[DFT-PBEsol] AlN with 8.33% cation-site Lu doping in the layered-hexagonal (h-BN-type) phase, layers held planar, clamped to the wurtzite phase's (0001) plane at +1% biaxial strain, one quasi-random Al44Lu4N48 cell (remark: not checked against measurements): relative energy with respect to the wurtzite film = 290.3 meV per formula unit
[r2SCAN+rVV10] layered hexagonal (held flat) GaN with Sc on 50% of the cation sites, clamped to the wurtzite phase's (0001) plane at +1% biaxial strain, one quasi-random Ga24Sc24N48 cell (remark: not checked against measurements): relative energy with respect to the wurtzite film = 127.1 meV per formula unit
[r2SCAN+rVV10] layered hexagonal (held flat) Al0.67Sc0.33N with Y on 8.33% of the cation sites, clamped to the wurtzite phase's (0001) plane at +3% biaxial strain, one quasi-random Al28Sc16Y4N48 cell (remark: not checked against measurements): relative energy with respect to the wurtzite film = 76.5 meV per formula unit
[DFT-r2SCAN] layered hexagonal (held flat) GaN with B on 4.17% of the cation sites, clamped to the wurtzite phase's (0001) plane at +1% biaxial strain, one quasi-random Ga46B2N48 cell (remark: not checked against measurements): relative energy with respect to the wurtzite film = 488.4 meV per formula unit
[DFT-r2SCAN] AlN with 8.33% cation-site Gd doping in the layered-hexagonal (h-BN-type) phase, layers held planar, clamped to the wurtzite phase's (0001) plane at 0% biaxial strain, one quasi-random Al44Gd4N48 cell (remark: not checked against measurements): relative energy with respect to the wurtzite film = 428.3 meV per formula unit
[DFT (LDA)] GaN with 16.7% cation-site B doping in the layered-hexagonal (h-BN-type) phase, layers held planar, clamped to the wurtzite phase's (0001) plane at +2% biaxial strain, one quasi-random Ga40B8N48 cell (remark: not checked against measurements): relative energy with respect to the wurtzite film = 392.9 meV per formula unit